Simulation summary

rVV10 predicts that InSiTe$_3$ (R$\bar{3}$) (remark: doubtful) has a hole effective mass (harmonic mean over directions) of 0.452 mₑ. MS2 predicts that Al$_2$CS (P$\bar{4}$m2) has a hole effective mass (harmonic mean over directions) of 0.490 mₑ. rVV10 predicts that AsSe$_4$SF (P1) has a hole effective mass (harmonic mean over directions) of 0.678 mₑ, a modulus of rigidity (Hill average) of 8.48 GPa, a Hill Young's modulus E$_H$ of 22.01 GPa, a maximum zone-centre vibrational frequency of the computational cell of 420.3 cm-1 and a Poisson's ratio ν$_H$ in the Hill approximation of 0.297. LDA predicts that LiYAuAl (F$\bar{4}$3m) has a hole effective mass (harmonic mean over directions) of 0.355 mₑ, a modulus of rigidity (Hill average) of 48.22 GPa, a Hill Young's modulus E$_H$ of 123.9 GPa, a stiffness matrix element C11 of 142.9 GPa and a stiffness matrix element C12 of 72.15 GPa. AM05 predicts that ordered Ta$_{0.75}$Nb$_{0.25}$NO (Cm) (remark: doubtful) has a hole effective mass (harmonic mean over directions) of 1.107 mₑ. r²SCAN predicts that MgPb$_3$Sn$_2$Te$_6$ (C2/m) has a hole effective mass (harmonic mean over directions) of 0.127 mₑ. PBEsol+U gives CuMgZnAlTe4 (I-4) a hole effective mass (harmonic mean over directions) of 0.343 mₑ and an enthalpy of mixing ΔH$_{mix}$ from the I$\bar{4}$2m end members CuZn$_2$AlTe$_4$ and CuMg$_2$AlTe$_4$ of 1.990 meV per atom. optB88-vdW predicts that Mg$_2$V$_2$O$_7$ (C2/m) has a hole effective mass (harmonic mean over directions) of 2.060 mₑ. r²SCAN gives CuAgAl$_2$S$_2$Se$_2$ (P1) a hole effective mass (harmonic mean over directions) of 0.701 mₑ. r²SCAN predicts that Be$_3$PbS$_3$Se (P3m1) has a hole effective mass (harmonic mean over directions) of 0.539 mₑ. r2SCAN+D3(BJ)-ATM predicts that Ag4Cl3Br (I-42m) has a hole effective mass (harmonic mean over directions) of 0.835 mₑ. r²SCAN gives CsRbK2Cl4 (P2/m) (remark: doubtful) a hole effective mass (harmonic mean over directions) of 1.936 mₑ. GGA-PBEsol gives OsTlCl$_6$ (R$\bar{3}$m) a hole effective mass (harmonic mean over directions) of 0.908 mₑ, a modulus of rigidity (Hill average) of 5.24 GPa, a Hill Young's modulus E$_H$ of 13.84 GPa, a stiffness matrix element C11 of 12.64 GPa, a stiffness matrix element C12 of 7.98 GPa and a stiffness matrix element C13 of 12.79 GPa. r2SCAN+D3(BJ) gives Sn$_2$SiS$_3$Se$_3$ (P3m1) a hole effective mass (harmonic mean over directions) of 0.570 mₑ. GGA-PBEsol predicts that KGaGeSe$_3$S (P1) has a hole effective mass (harmonic mean over directions) of 1.749 mₑ, a modulus of rigidity (Hill average) of 10.61 GPa, a Hill Young's modulus E$_H$ of 26.85 GPa, a maximum zone-centre vibrational frequency of the computational cell of 365.6 cm-1, an enthalpy of mixing ΔH$_{mix}$ from the I$\bar{4}$ end members KGaGeS$_4$ and KGaGeSe$_4$ of 2.001 meV per atom and a Poisson's ratio ν$_H$ in the Hill approximation of 0.266. GGA-PBEsol gives RbBa$_2$TaO$_5$ (Immm) (remark: doubtful) a hole effective mass (harmonic mean over directions) of 2.778 mₑ. r²SCAN gives ordered Na$_2$ZrSe$_{1.5}$S$_{1.5}$ (Cm) a hole effective mass (harmonic mean over directions) of 0.701 mₑ, a modulus of rigidity (Hill average) of 15.39 GPa, a Hill Young's modulus E$_H$ of 40.73 GPa, a Poisson's ratio ν$_H$ in the Hill approximation of 0.323 and a longitudinal wave velocity of the polycrystalline aggregate of 4.069 km s⁻¹. SCAN+rVV10 gives CsBe$_4$As$_3$ (P4/mmm) a hole effective mass (harmonic mean over directions) of 0.270 mₑ. PBEsol+D3(BJ) predicts that BaSnSeO6 (P312) (remark: doubtful) has a hole effective mass (harmonic mean over directions) of 2.928 mₑ. GGA-PBEsol predicts that Be2Zn2SeTe3 (Cm) has a hole effective mass (harmonic mean over directions) of 0.265 mₑ, a modulus of rigidity (Hill average) of 32.73 GPa, a Hill Young's modulus E$_H$ of 82.74 GPa, a Poisson's ratio ν$_H$ in the Hill approximation of 0.264 and a longitudinal wave velocity of the polycrystalline aggregate of 4.341 km s⁻¹. LAK predicts that RbBaSb (P6$_3$/mmc) has a hole effective mass (harmonic mean over directions) of 0.214 mₑ. r2SCAN-L gives Ba$_2$ZrPbO$_6$ (I4/m) (remark: doubtful) a hole effective mass (harmonic mean over directions) of 2.723 mₑ. GGA-PBEsol predicts that NaAlS$_2$ (R$\bar{3}$m) has a hole effective mass (harmonic mean over directions) of 0.745 mₑ, a modulus of rigidity (Hill average) of 41.71 GPa, a Hill Young's modulus E$_H$ of 102.7 GPa, a stiffness matrix element C11 of 141.3 GPa and a stiffness matrix element C12 of 41.12 GPa. r2SCAN+rVV10 gives HfSnGe$_2$O$_8$ (Pmmm) a hole effective mass (harmonic mean over directions) of 1.521 mₑ.